Calculated properties

slab of hexagonal wurtzite AlN(0001) in contact on both sides with the (0001) surface of short-circuited ruthenium electrodes, 8 cation planes thick, hcp Ru strained to fit the film, abrupt single-domain model, with 1/3 N added for each outermost cation at its top interface, polarized toward the top interface; LDA on r²SCAN+rVV10 geometries (remark: the same calculation in HSE06 missed its lab check); conduction-band offset from the electrode Fermi level (P away from the interface): 2.68 eV; electron Schottky barrier height with polarization pointing toward the interface: 2.60 eV; hole SBH at the interface on the tail side of the polarization vector: 1.64 eV; EF − EV at the interface that the polarisation points towards: 1.72 eV
(0001)-oriented wurtzite-type Zn₀.₆₇Mg₀.₃₃O between N-terminated WN(0001) electrodes at zero bias, monodomain layer 8 cation planes thick, lower-fraction cation ordered into zigzag chains, abrupt junctions, WN (NiAs prototype) strained to be commensurate with the layer; HSE06 band edges on the r²SCAN+rVV10 line-up (remark: this method missed its lab check; an electrode reconstructed; carriers spilled into the film in r2SCAN+rVV10, so barriers and fields reflect a pinned band edge, not the interface); conduction-band offset from the electrode Fermi level (P away from the interface): 2.64 eV; electron Schottky barrier height with polarization pointing toward the interface: 2.13 eV; hole SBH at the interface on the tail side of the polarization vector: 0.83 eV; EF − EV at the interface that the polarisation points towards: 1.35 eV
a shorted capacitor of wurtzite Al0.67Sc0.33N (0001) between Mo(110) electrodes, 8 cation planes thick, ordered alloy with zigzag chains of the rarer cation, bcc Mo strained to fit the film, abrupt single-domain model, with Ru in place of the metal of the electrode's first plane at its top interface, polarized away from the top interface; PBEsol with a finer k-mesh on r²SCAN+rVV10 geometries (remark: the same calculation in HSE06 missed its lab check; an electrode reconstructed); conduction-band offset from the electrode Fermi level (P away from the interface): 1.29 eV; electron Schottky barrier height with polarization pointing toward the interface: 1.09 eV; hole SBH at the interface on the tail side of the polarization vector: 1.47 eV; EF − EV at the interface that the polarisation points towards: 1.67 eV
capacitor at V = 0 (film: wurtzite Al₀.₈₆B₀.₁₄N (0001), both electrodes: TiN (111) with N termination), film thickness 8 cation layers, ordered zigzag chains of the minor cation, B1-TiN constrained to the film's in-plane lattice, one domain; LDA on r²SCAN+rVV10 geometries (remark: the same calculation in HSE06 missed its lab check; an electrode reconstructed; an interface reacted); conduction-band offset from the electrode Fermi level (P away from the interface): 3.31 eV; electron Schottky barrier height with polarization pointing toward the interface: 3.26 eV; hole SBH at the interface on the tail side of the polarization vector: 1.25 eV; EF − EV at the interface that the polarisation points towards: 1.30 eV
shorted VN/KNbO₃/VN ferroelectric capacitor (tetragonal P4mm film, all layers (001)-oriented), 16 cation planes thick, ending in NbO2 below and KO above, rock-salt VN strained to fit the film, started as one domain, polarized toward the top interface, polarity named as it started; HSE06 band edges on the r²SCAN+rVV10 line-up (remark: this method missed its lab check; the film split into two opposed domains, so its polarization and field are only means; carriers spilled into the film in r2SCAN+rVV10, so barriers and fields reflect a pinned band edge, not the interface; rough, as the potential in the film isn't linear); conduction-band offset from the electrode Fermi level (P away from the interface): -0.11 eV; electron Schottky barrier height with polarization pointing toward the interface: -0.46 eV; hole SBH at the interface on the tail side of the polarization vector: 2.96 eV; EF − EV at the interface that the polarisation points towards: 3.31 eV
short-circuited Pd(001)/PbZr₀.₅Ti₀.₅O₃(001)/Pd(001) capacitor with a tetragonal P4mm film, cation-plane thickness 17, (Zr,Ti)O₂ terminations, ordered Zr-Ti alloy, fcc palladium electrodes strained to the film, idealized abrupt single-domain model; LDA on r²SCAN+rVV10 geometries (remark: the same calculation in HSE06 missed its lab check; sensitive to spin); conduction-band offset from the electrode Fermi level (P away from the interface): 1.41 eV; electron Schottky barrier height with polarization pointing toward the interface: 0.33 eV; hole SBH at the interface on the tail side of the polarization vector: 0.94 eV; EF − EV at the interface that the polarisation points towards: 2.03 eV
a shorted capacitor of polar (Pca21) Hf0.5Zr0.5O2 (001) between Ta-ended TaN(111) electrodes, 8 cation planes thick, ordered alloy, rock-salt TaN strained to fit the film, abrupt single-domain model, polarization counted from cubic fluorite, with 1 O removed for each outermost cation at its top interface, polarized toward the top interface; LDA on r²SCAN+rVV10 geometries (remark: the same calculation in HSE06 missed its lab check; an electrode reconstructed); conduction-band offset from the electrode Fermi level (P away from the interface): 0.72 eV; electron Schottky barrier height with polarization pointing toward the interface: 0.40 eV; hole SBH at the interface on the tail side of the polarization vector: 3.25 eV; EF − EV at the interface that the polarisation points towards: 3.57 eV
Ag(001)/BaTiO₃(001)/SrRuO₃(001) capacitor, listed top to bottom, with SrO-ended SrRuO₃ and tetragonal P4mm BaTiO₃, in short circuit, slab of 17 cation planes, TiO₂-terminated, cubic perovskite SrRuO₃ and fcc Ag strained to fit the film, sharp single-domain model, P directed toward the bottom interface; HSE06 band edges on the r²SCAN+rVV10 line-up (remark: this method missed its lab check; sensitive to spin; carriers spilled into the film in r2SCAN+rVV10, so barriers and fields reflect a pinned band edge, not the interface); conduction-band offset from the electrode Fermi level (P away from the interface): 0.35 eV; electron Schottky barrier height with polarization pointing toward the interface: 0.52 eV; hole SBH at the interface on the tail side of the polarization vector: 2.99 eV; EF − EV at the interface that the polarisation points towards: 2.81 eV